Computed values

Task: estimate the r²SCAN result for an O atom (bonded to 2 In and 2 Ga at 1.91 to 2.43 Å) in a-InGaZnO4 (cooling rate 3 K/ps) (defect-free quenched configuration #4) (remark: such values missed their lab check; a learned potential made the glass; the sign means little, as η is near 1).
Answer: ¹⁷O quadrupole coupling constant (C_Q) 2.67 MHz and quadrupolar asymmetry parameter ηQ 0.95